DFT results

At the r2SCAN meta-GGA level, a Ga atom (bonded to 4 O at 1.83 to 1.87 Å) in amorphous InGaZnO4 of low density (5.53 g/cm³) (defect-free, quenched sample 1) (remark: such values missed their lab check; a learned potential made the glass) shows a quadrupole interaction constant C_Q of the ⁷¹Ga nucleus of -12.6 MHz and an EFG tensor asymmetry of 0.37.